Calculated properties

amorphous InGaZnO₄ cooled from the melt at 3 K/ps, H atom (neighbours Zn at 1.64 Å (which has 3 O), Zn at 1.76 Å (4 O); nearest O at 2.54 and 2.66 Å) at interstitial H (charge -1; as H on metal; nearest metals Zn at 1.6 Å, Zn at 1.8 Å, Ga at 2.8 Å, Ga at 3.0 Å and In at 3.1 Å); HSE06 on r²SCAN geometries (remark: such values missed their lab check, which had only other elements; a learned potential made the glass; usually not the lowest form at this charge); ²H quadrupolar coupling constant (C_Q) -0.043 MHz; quadrupole asymmetry parameter η 0.84